DFT results

optB88-vdW//r2SCAN+rVV10 predicts that the reaction O-H* + RuCpEt(CO)2 → O-RuEt(CO)2* + CpH (RuCpEt(CO)2 = dicarbonyl(cyclopentadienyl)(ethyl)ruthenium) on SiOCH, modeled as methylated amorphous SiO2 with 2.8 Si-CH3 and 1.4 OH per nm² (1.45 nm² periodic slab model) (remark: r2SCAN+rVV10 missed its lab check on barriers; one patch of a glass that a learned potential made; the slab may have a lower form) has an activation energy from the adsorbed state of 1.25 eV and an apparent barrier (transition state vs. separated reactants) of 0.27 eV. RPBE//r2SCAN+rVV10 predicts that the etch step (*Si)2(*SiH)SiF + HF(g) → (*Si)(*SiH)SiF2 + *SiH (HF breaking the Si-Si back bond; biaxially strained by -2%) on silicon (100) surface in the 2×1 reconstruction with one hydrogen atom at each end of every dimer (lateral cell size: 1.14 nm²) (remark: r2SCAN+rVV10 missed its lab check on barriers) has an activation barrier relative to the adsorbed reactants of 1.60 eV, an E(TS) − E(separated reactants) of 1.56 eV and a ΔE‡_rev of 1.84 eV. HSE06-D3(BJ)//r2SCAN+rVV10 predicts that the reaction O-H* + Hf(MeCp)2Me2 → O-Hf(MeCp)2Me* + CH4 (Hf(MeCp)2Me2 = dimethylbis(methylcyclopentadienyl)hafnium) on β-Si3N4(0001) with 6.0 × 10¹⁴ cm⁻² OH and 6.0 × 10¹⁴ cm⁻² NH (1.50 nm² periodic slab model) (remark: r2SCAN+rVV10 missed its lab check on barriers; the slab has a lower form) has an activation energy from the adsorbed state of 0.54 eV and an apparent barrier (transition state vs. separated reactants) of -0.32 eV. HSE06-D3(BJ)//r2SCAN+rVV10 gives the reaction BH3(g) → BH2* + H* (dissociative adsorption) at two neighbouring atoms of a step's edge (bare C and bare C) on H-covered 4H-SiC(0001) with bilayer steps, apart from the reacting sites (2.62 nm² simulation cell) (remark: r2SCAN+rVV10 missed its lab check on barriers; a spin crossing wasn't calculated) an activation barrier relative to the adsorbed state of 0.19 eV, an apparent activation energy (TS relative to the separated reactants) of -0.74 eV and a backward reaction barrier of 3.91 eV. r2SCAN on r2SCAN+rVV10 geometries predicts that the reaction Si-O + H2O → Si-OH + H-O of one molecule with one Si-O bond in CaMgSi2O6 glass (single reaction site chosen for low E_product, 1.91 Å bond, first shell of attacked Si: 5 O, of leaving O: 2 Si and 1 Mg, θ at O = 93° and 138° relative to the bond) (remark: barely checked against measurements; a learned potential made the glass; other bonds change too; probably about 0.2 eV too low, to judge by coupled cluster on molecules; the search is unsure in glasses with a metal; the highest of 2 saddles; includes the molecule's move from another atom, where it may react more easily) has an E_act with respect to the molecule's most favorable state next to the bond of 1.01 eV. RPBE//r2SCAN+rVV10 gives the reaction Si-H* + AlMe3 → Si-AlMe2* + CH4 (ligand exchange on a hydrogen-ended surface) on H-terminated Si0.5Ge0.5(100)-(2×1) with one H per dimer atom (1.22 nm² simulation cell) (remark: not checked against measurements; one random arrangement of the alloy) an activation barrier relative to the adsorbed state of 0.95 eV, an apparent activation energy (TS relative to the separated reactants) of 1.19 eV, a reverse barrier from the adsorbed products of 1.42 eV and an overall activation energy, largest rise from any state to a later one, with desorption included of 1.19 eV. rev-vdW-DF2//r2SCAN+rVV10 predicts that the reaction tBuCOOH → C5H9O2* + H* (by C-H scission; tBuCOOH = pivalic acid) on Cu(111) (clean surface) (0.88 nm² periodic slab model) (remark: r2SCAN+rVV10 missed its lab check on barriers) has an activation energy from the adsorbed state of 1.68 eV and an apparent barrier (transition state vs. separated reactants) of 1.09 eV. RPBE//r2SCAN+rVV10 gives the etch step *ZnBr + HBr(g) → *ZnBr-Br + H (on 1 O) (HBr splitting its H-Br bond; once the site has reacted with 1 HBr) on bare surface of noncrystalline InGaZnO4 (at a site with one Zn that starts bonded to O at 1.95, O at 2.03, O at 2.04 and Br at 2.41 Å, 1.16 nm² cell) (remark: not checked against measurements; a barrierless path may exist; one patch of a glass that a learned potential made) an activation barrier relative to the adsorbed reactants of 0.09 eV, an E(TS) − E(separated reactants) of 0.25 eV, a ΔE‡_rev of 0.63 eV and an overall activation barrier ΔE‡ (largest uphill difference between any state and a subsequent one) of 0.25 eV.